{"formula": "SrTiSi2", "sg": "Pmc21", "case": "neutral V_Si (4-fold site), 32-atom simulation cell", "xc": "DFT (PBEsol)", "average nearest-neighbor outward relaxation at the defect site [Å]": -0.072, "largest atomic shift in the host crystal [Å]": 0.108}
{"formula": "GaTe", "sg": "R3m", "case": "nanosheet, layer count 1", "xc": "rSCAN", "EA [eV]": 3.8}
{"formula": "Cd2SSe", "sg": "P3m1", "case": "Cu_Cd (next to 1 S and 3 Se), 1 out of 18", "xc": "DFT-LDA", "remark": "doubtful: it includes the strain energy of another functional's geometry", "substitution energy E_sub [eV]": 1.5}
{"formula": "NaLaZnCd3P4", "sg": "Pm", "xc": "DFT-LDA", "calculated band gap [eV]": 0.6}